Calculated properties

compound, symmetry, theory, remark, result
ordered Ba0.5Ca0.5MoO4, #82, PBEsol+U, doubtful, hole conductivity effective mass (directional harmonic mean) 2.460 m₀
In5GaNP4As, #146, hybrid DFT (HSE06), -, hole conductivity effective mass (directional harmonic mean) 0.195 m₀; enthalpy of mixing ΔH_mix from the R3 end members In6NP4As and Ga6NP4As -15.99 meV per atom
NaAg3ZrSe4, P-43m, DFT (PBEsol), -, hole conductivity effective mass (directional harmonic mean) 0.604 m₀; Voigt–Reuss–Hill shear modulus 10.73 GPa; Hill Young's modulus E_H 29.31 GPa; second-order elastic constant C11 60.61 GPa; second-order elastic constant C12 24.20 GPa
Sc2YGaN4, #12, vdW-DF3-opt2, -, hole conductivity effective mass (directional harmonic mean) 0.443 m₀
ordered Sr0.75Ca0.25Se2, #3, SCAN, doubtful, hole conductivity effective mass (directional harmonic mean) 1.016 m₀
ordered Cd0.8Hg0.2S0.8Se0.2, #160, DFT (PBEsol), -, hole conductivity effective mass (directional harmonic mean) 0.166 m₀; Voigt–Reuss–Hill shear modulus 16.78 GPa; Hill Young's modulus E_H 45.99 GPa; second-order elastic constant C11 87.42 GPa; second-order elastic constant C12 47.64 GPa
H4CrO2Br2, #12, AM05+U+SOC, doubtful, hole conductivity effective mass (directional harmonic mean) 1.784 m₀
MgPdO3, #182, DFT (r2SCAN), -, hole conductivity effective mass (directional harmonic mean) 3.279 m₀
ordered Sc0.6Ga0.2Al0.2N, #107, DFT (PBEsol), doubtful: the gap is so narrow that the bands may be inverted, hole conductivity effective mass (directional harmonic mean) 0.309 m₀
MgCdZn4Se2Te4, #21, HSE12, -, hole conductivity effective mass (directional harmonic mean) 0.300 m₀; Voigt–Reuss–Hill shear modulus 20.86 GPa; Hill Young's modulus E_H 54.81 GPa; highest Γ-point phonon frequency of the simulation cell 288.4 cm⁻¹; enthalpy of mixing ΔH_mix from the I-4m2 end members CdZn2SeTe2 and MgZn2SeTe2 -0.506 meV per atom; Poisson's ratio (Hill) 0.314
Rb3GaP2O8, #12, DFT (PBEsol), doubtful, hole conductivity effective mass (directional harmonic mean) 2.135 m₀
Mg4ZnCdS6, #12, vdW-DF2, -, hole conductivity effective mass (directional harmonic mean) 0.854 m₀
ordered MgScMo0.5W0.5O4, #12, hybrid DFT (HSE06), not the ground state; doubtful, hole conductivity effective mass (directional harmonic mean) 1.643 m₀
Rb3AuCl2, Immm, DFT (r2SCAN), -, hole conductivity effective mass (directional harmonic mean) 1.560 m₀
ZrGeO4 (zirconium germanate), #119, AK13, -, hole conductivity effective mass (directional harmonic mean) 4.607 m₀
Rb3AuI2, #139, WC, doubtful, hole conductivity effective mass (directional harmonic mean) 2.017 m₀